WC run on Zn4SiGeO8 (space group #82) (remark: doubtful: it includes the strain energy of another functional's geometry) finished: formation enthalpy = -1.81 eV per atom
LDA run on Ni5GeS2 (space group #139), two-dimensional (2D) nanosheet, 1 layer (remark: doubtful: it includes the strain energy of another functional's geometry) finished: formation enthalpy = -0.44 eV per atom